Crystal, Space group, Case, Theory, Remark, Result
short-circuited RuAl(001)/Al₀.₆₇Sc₀.₃₃N(0001)/RuAl(001) capacitor with a wurtzite film and Ru-terminated electrodes, -, "8 cation planes thick, ordered alloy with zigzag chains of the rarer cation, CsCl-type RuAl strained to fit the film, abrupt single-domain model, polarized from bottom to top, with one N moved from the film's outermost layer into the electrode at the top interface, one per 83 Å², neutral cell", PBEsol on r2SCAN+rVV10 geometries, not checked against measurements; the electrode is strained by up to 5.5%, energy change on moving that nitrogen atom into the electrode 2.60 eV
TiSi₂(131) (C54 structure) with mixed Si/Ti termination and subsurface interstitial S, -, "a < b < c convention, 1.4 S nm⁻², most stable subsurface site at a depth of 2.15–4.3 Å", rev-vdW-DF2, "this method missed its lab check on pure metals; a host atom moved far off its site; metastable, as a structure with a displaced host atom lies over 1 eV lower", "absorption energy E_abs (S from gaseous H₂S minus H₂, negative values exothermic) 2.42 eV; E_rel with respect to S_ads 4.78 eV"
the gas-phase ligand exchange SnH2(CH3)2 + AlH3 → SnH3(CH3) + AlH2(CH3), -, -, ωB97X-D3(BJ), -, entropy of reaction at 298 K and 1 bar 17.1 J/(mol K); ΔZPVE from reactants to products -0.1 kJ mol⁻¹
anatase TiO₂, -, "N-F pair (N_O–F_O), charge +1, spin 1/2, about Cs symmetry, nucleus: Ti with 4 O at 1.85 to 1.93 Å, 1 N at 2.00 Å and 1 F at 2.26 Å, 2.0 Å from the atom with the most spin", r2SCAN on HSE06 geometries, this charge is never the stable one; in a test radical the isotropic part was over 25% off the all-electron value, ⁴⁷Ti isotropic hyperfine coupling constant 7.49 MHz; dipolar hyperfine constant T for ⁴⁷Ti (A∥ = a_iso + 2T) 0.25 MHz
gas-phase dissociative ionization e⁻ + GeMe3(NiPr2) → GeMe3⁺ + NiPr2 + 2 e⁻, -, -, PBE0-D3(BJ)//ωB97X-D3(BJ), not checked against measurements, minimum energy thermochemically required for the reaction at 0 K 9.22 eV
GaN, -, "N-Al pair (Nᵢ–Al_Ga), minimum-energy configuration at every charge state", HSE06, not checked against measurements, "formation energy change ΔE_form at the VBM for defect charge +1 and a -1.5% hydrostatic change in cell volume 204 meV; formation energy change ΔE_form at the VBM for defect charge +1 and a +1.5% hydrostatic change in cell volume -198 meV; change in defect formation energy at -2% biaxial strain in the (001) plane for charge state +1, with the Fermi level at the VBM 479 meV; change in defect formation energy at +2% biaxial strain in the (001) plane for charge state +1, with the Fermi level at the VBM -340 meV; formation enthalpy change of the defect in charge state +1 with uniaxial loading along [100] to -1% strain, preferred orientation, Fermi energy at the valence-band edge 76 meV; formation enthalpy change of the defect in charge state +1 with uniaxial loading along [100] to +1% strain, preferred orientation, Fermi energy at the valence-band edge -67 meV"
Ir, "Fm-3m, no. 225", "(7 7 -1) surface plane, stepped surface with (110) terraces, unreconstructed", r2SCAN+rVV10 on rescaled PBEsol geometries, "not checked against measurements; run without spin, though a magnetic state lies lower", work function 5.1 eV
cubic BN (F-43m) with Be at 6.25% of the B positions and a dopant density of 5.3 × 10²¹ /cm³, -, "ordered doping, neutral -43m-symmetry centers, lattice parameters constrained to those of the undoped r2SCAN crystal", r2SCAN, not checked against measurements, average distance from Be to its nearest neighbors 1.650 angstrom; Be off-center displacement 0.00 angstrom; average first-shell distance around the replaced atom in the undoped lattice 1.563 angstrom
amorphous In-Ga oxide (In:Ga = 1:5), -, "O atom (of a hydroxyl; neighbours Ga at 1.84 Å (which has 4 O), In at 2.10 Å (6 O); H at 0.987 Å; 0.99 Å from the defect) at interstitial H (charge -1; as a hydroxyl; nearest metals Ga at 2.2 Å, In at 2.6 Å, Ga at 2.8 Å, Ga at 2.8 Å and Ga at 3.1 Å)", LAK on r2SCAN geometries, "such values missed their lab check; a learned potential made the glass; metals trap two of the electrons, and in HSE06 such forms are almost never as stable as charge +1; includes a lasting rearrangement of the glass", C_Q (e²qQ/h) of ¹⁷O 5.54 MHz; electric-field-gradient (EFG) asymmetry η 0.85
Ag substituting for Mo in amorphous Mo₂C, -, site-averaged, RPBE on r2SCAN geometries, not checked against measurements; a learned potential made the glass; sites were chosen for an easy hop of the host's atom, "defect-pair binding energy with a neighbouring V_Mo (positive: attractive, negative: repulsive) 0.42 eV"
adsorbate-free buckled-dimer Si(100)-p(2×2) surface, -, "one impact of a neutral 25 eV Xe atom, incident perpendicular to a 0 K slab, targeted 0.1 Å from the uppermost Si atom, undeflected path passing 0.10 Å from a top Si atom and 1.82 Å from one 1.4 Å below the top", RPBE molecular dynamics, "not checked against measurements; one trajectory, not a mean", Xe kinetic energy after reflection 4.39 eV; final-to-initial energy ratio of scattered Xe 17.6 %
pristine Co(0001) slab, -, "band of the skeletal bend at C bonded to two C, Co and N (the 3rd highest in wavenumber of 3 such; one mode per cell) at the reacting site after the step aniline → NHPh* + H* (aniline dissociates at a bond to H), cell covering 0.8 square nanometres", PBEsol, not checked against measurements; the product may have lower forms, "integrated IR absorption intensity per cell, polarised along the surface normal 0.4 km/mol"
MgO, -, "N-N pair (N_O–N_O), charge +1, spin 1/2, about D2h symmetry, nucleus: O with 6 Mg at 1.95 to 2.14 Å, 3.16 Å from the atom with the most spin, mean of 4 alike", r2SCAN on HSE06 geometries, this charge is never the stable one; in a test radical the isotropic part was over 25% off the all-electron value, "¹⁷O A_iso 0.89 MHz; axial component of the ¹⁷O hyperfine tensor, (A∥ − A_iso)/2 -0.12 MHz"
CO₂(ads) on freestanding ML-WS₂, -, molecularly adsorbed at 0.72 per nm², RPBE-D3//r2SCAN+rVV10, not checked against measurements, "adsorption energy, negative when adsorption is favourable -0.18 eV"
Al(CH3CH(CH2)CH3)I2 adsorbed on Al/Cu-terminated θ-CuAl2(101), -, -, rev-vdW-DF2, "some starts fell apart, so it may be short-lived", ΔZPE of adsorption -0.01 eV; Bader charge on the adsorbate (net) -0.23 e; adsorption-induced work function shift Δφ for a surface area of 1.41 nm² per adsorbate -0.10 eV; highest harmonic wavenumber of the adsorbate 2996 1/cm
a-InGaO (In:Ga = 1:1), -, "O atom (bonded to 2 In and 1 Ga; 3.20 Å from the defect) at an O vacancy (charge +2; the missing O was bonded to 3 In and 1 Ga; nearest metals In at 2.3 Å, Ga at 2.4 Å, In at 2.6 Å, In at 2.8 Å and In at 3.8 Å)", r2SCAN, such values missed their lab check; a learned potential made the glass, C_Q (e²qQ/h) of ¹⁷O 4.71 MHz; electric-field-gradient (EFG) asymmetry η 0.66
"hydroxylated hexagonal La2O3(0001), with 10.0 OH per nm²", -, "surface O atom (bonded to 2 La, and to Si of the adsorbate; accepting an H bond from O; level with the adsorbate-free surface's top heavy atom) beside the adsorbed product of the step O-H* + SiH3(NiPr2) → O-SiH3* + HNiPr2, coverage 0.83 per nm²", r2SCAN ΔSCF on r2SCAN+rVV10 geometries, "its lab check passed, but had no case like this; one of several forms of this termination; the surface is metastable, as it has a lower form; the substrate's O line converged slowly; the product may have lower forms; a little less sure, as it converged slowly", O 1s binding energy shift relative to the substrate peak 2.11 eV; final-state component of the O 1s CLS (referenced to the substrate line) 1.10 eV
Rh(acac) adsorbed on Rh(100), -, acac: acetylacetonate, optB88-vdW//rev-vdW-DF2, the same calculation in rev-vdW-DF2 missed its lab check, "formation energy relative to Rh(s), CH₄(g), H₂O(g) and H₂(g) 4.30 eV"
monoclinic ZrO2, P21/c, "Se on O's site, charge +3, spin 1/2, on the O site with 3 Zr at a mean 2.09 Å, about C1 symmetry, nucleus: O with 4 Zr at 2.12 to 2.31 Å, 2.94 Å from the atom with the most spin", HSE06, this charge is never the stable one, ¹⁷O principal hyperfine coupling constant (smallest in magnitude) -2.67 MHz; oxygen-17 hyperfine interaction tensor eigenvalue with the middle absolute value -2.71 MHz; oxygen-17 hyperfine interaction tensor eigenvalue farthest from zero -14.4 MHz; core contribution to the ¹⁷O Fermi contact term 3.09 MHz
amorphous Ga-Zn oxide (Ga:Zn = 1:5), -, "O atom (bonded to 1 Ga and 3 Zn; to 1 Ga and 2 Zn without the defect; 2.50 Å from the defect) at an O vacancy holding two H (charge +2; as one H on metal and a hydroxyl; the missing O was bonded to 1 Ga and 3 Zn; nearest metals Ga at 1.7 Å, Zn at 2.1 Å, Zn at 2.1 Å, Zn at 2.3 Å and Zn at 3.4 Å)", LAK on r2SCAN geometries, such values missed their lab check; a learned potential made the glass, C_Q (e²qQ/h) of ¹⁷O -3.18 MHz
the aqueous cleavage of the Si-O bond of Si(CF3)(OH)2-OSiH3 (a cluster model of a low-k film or a silane's monolayer) by acid hydrolysis with H3O⁺, -, "3 further explicit waters, etchant at 1 mol/L, associative path", ωB97M-V/SMD//B3LYP-D4, "this method missed its lab check; probably too high, as the hydronium must stay beside the bond", electronic energy of the product complex relative to the isolated reactants -14.6 kJ mol⁻¹
"SrTiO₃(001) (tetragonal, SrO-terminated), starting from the bare surface, with 7.4 O per square nanometre exchanged for 2 Cl apiece", -, "removal of one surface atom as TiCl4(g), simulation cell with a 1.21 nm² cross-section parallel to the surface", r2SCAN+rVV10, "not checked against measurements; a rebuilt layer, which a real surface needn't reach; an upper bound", "energy cost of removal at the easiest site found, with any ligands abstracted from the surface 5.05 eV"
amorphous In-Zn oxide (In:Zn = 2:1), -, "O atom (bonded to 2 In and 2 Zn; 2.95 Å from the defect) at an O vacancy holding two H (charge +2; as one H on metal and a hydroxyl; the missing O was bonded to 4 In; nearest metals In at 1.9 Å, In at 2.4 Å, In at 2.5 Å, In at 2.9 Å and Zn at 3.5 Å)", r2SCAN, "such values missed their lab check; a learned potential made the glass; the sign means little, as η is near 1", C_Q (e²qQ/h) of ¹⁷O 1.40 MHz; electric-field-gradient (EFG) asymmetry η 0.91
beta-Ga₂O₃, -, "Na substituting for Ga, Ga_oct site, q = 0", r2SCAN, -, Na displacement from the ideal lattice site 0.20 angstrom
wurtzite AlN with 25% Be and 25% Si on the cation sublattice, -, "zero stress, single Al₂₄Be₁₂Si₁₂N₄₈ SQS, homogeneous polarization switching via the nonpolar h-BN-like phase", r2SCAN+rVV10, this method missed its lab check; real films switch at far lower fields, "intrinsic coercive field from the maximum slope of the switching path, forward 40.6 MV/cm; intrinsic switching field from the maximum slope of the energy path, backward 40.6 MV/cm"
reaction AlH(iPr-amd)* → AlH* + iPr-amd* on Al-terminated Ni2Al3(10-11), -, "iPr-amd: N,N'-diisopropylacetamidinate", optB88-vdW//rev-vdW-DF2, this method puts whole depositions too far uphill, ΔE_rxn (species adsorbed separately) -0.05 eV
a-Ru₄₈Si₁₂O₄₀, -, "prepared by melt quenching, static atoms", r2SCAN + Kubo-Greenwood on PBEsol geometries, "this method missed its lab check on glasses; the true value may be far higher, owing to localization; its elements have begun to separate, so it may depend on the cell's size; not fully relaxed; a learned potential made the glass", residual (temperature-independent) part of the resistivity 343 μΩ-cm
a single Pt adatom on Ag(100), -, -, PBEsol, the same calculation in r2SCAN+rVV10 missed its lab check on metal adatoms, adsorption energy relative to the free atom (negative = bound) -4.878 eV
CuAu-I ordered InGaAs2, P-4m2, "Si on In's site next to interstitial H, In and Ga in alternate (001) planes (the real alloy is mostly random), charge 0, Cs symmetry", RPBE at r2SCAN's lattice, -, H-Si bond distance at the defect in the 64-site cell with one k-point 1.532 angstrom
NbSi₂, "P6₂22, no. 180", "free-standing (10-10) slab, 1.62 nm thick,, 23 atomic planes, both surfaces truncated at the Si plane 0.66 Å above the next Si plane", RPBE on rescaled r2SCAN geometries, -, N(EF) 0.540 states/(eV atom)
"hydroxylated α-cristobalite SiO₂(101) (single silanols, 4.9 OH/nm²)", -, "C atom (in CH6AlN2; bonded to 3 H and Al) of the adsorbed product of the step O-AlMe2* + N2H4 → O-AlMe(NHNH2)* + CH4 (earlier: AlMe3 monomer binds at O-H and loses Me as CH4), coverage 0.61 × 10¹⁴ cm⁻²", PBEsol ΔSCF on r2SCAN+rVV10 geometries, "its lab check passed, but had no case like this; the product may have lower forms", "EB(C 1s) (adsorbate-free surface E_vac = 0, calibrated to one experimental line) 289.41 eV"
bromellite (BeO), -, "Vac_O-mediated N_O diffusion, path: the lowest for long-range travel within one plane, charge -1", HSE06, a rival form or path lies close; not checked against measurements, "migration volume (positive if pressure raises the barrier) 4.6 Å3; dE_m/dε for in-plane biaxial strain, (001) plane (ε > 0 in tension) -140 meV/%; minimum strain derivative of the migration barrier over orientations, uniaxial stress along [100] (tensile strain positive) -84 meV/%; largest (most positive) strain coefficient of the migration energy among orientations, under uniaxial tension along [100] 10 meV/%"